DFT results

Formula; Space group; System; Functional; Remark; ΔE_sub [eV]
Ni1 Ru1 Si1; Pm; Mn on the Ni site (MnNi) (site 4 of 4), 1-in-8 replacement; SevenNet-l3i5 (machine-learned potential); -; 0.24
titanium orthosilicate; C2; Hf on the Ti site (HfTi), 1-in-6 replacement; GGA-PBE; doubtful: it includes the strain energy of another functional's geometry; -0.75
zinc tin nitride; R3m; O on the N site (ON) (next to 3 Sn and 1 Zn), 1-in-14 replacement; r²SCAN; -; -1.68
Cd5S2SeTe2; Cm; P substituting for S (site 2 of 2), 1 in 6; r²SCAN+D3(BJ)-ATM; doubtful: it includes the strain energy of another functional's geometry; 2.05
delafossite CuAlO2; R-3m; Ge substituting for Al, 1 in 7; GGA-PBEsol; doubtful; 5.54
In2 Se1 Te1; P63mc; Si on the In site (SiIn) (next to 1 In and 3 Se), 1-in-16 replacement; PET-OMat-S+D3(BJ) (machine-learned potential); -; 1.34
Bi1 Sb5 Se3 Te6; P1; Si on the Sb site (SiSb) (site 5 of 5), 1-in-10 replacement; r²SCAN+rVV10; -; 0.99
bixbyite In2O3; Ia-3; Ce substituting for In (site 2 of 2), 1 in 16; r²SCAN; doubtful; -3.97